AuTlBr4 in C2/m, sheet, 1 layer / rVV10 / formation energy from the elements: -0.6 eV/atom
TaRh₃, slab model of the (111) surface, t ≈ 11 Å, outermost Rh atoms replaced with Co / HSE06 / magnetic moment per atom: 0.4 μB per atom
tetragonal Ti₄Co in I4/m, (1 0 0) face, 10.5-Å-thick slab / BLYP / DOS within ~0.2 eV of EF: 1.305 states/eV per atom
trigonal TaMo₃Se₆Te₂ in P3m1, Sb-for-Mo substitution (site 2 of 3), on 1 of 9 sublattice sites / BEEF-vdW (remark: doubtful: it includes the strain energy of another functional's geometry) / ΔE_sub: 3.3 eV